Compound & Case & Theory & C 2s contribution to the hole orbital after ionisation without geometry relaxation [%] & C 2p contribution to the hole orbital after ionisation without geometry relaxation [%] & F 2p contribution to the hole orbital after ionisation without geometry relaxation [%] & Contribution from outside the free atoms' occupied shells to the orbital emptied by vertical ionisation [%] & RMS radius of the vertically ionized orbital [Å] \\
\hline
gaseous CF2 & name: difluorocarbene & ωB97M-V//ωB97X-D3(BJ) & 42 & 30 & 24 & 4 & 1.2 \\